DFT results

Within r2SCAN+rVV10, the CO + clean bixbyite Y2O3(111) system (coverage 0.52 per nm², intact) is found to have a shortest bond from adsorbate C to surface Y of 2.68 Å and a largest change in C-O bond length on adsorption of 0.003 Å.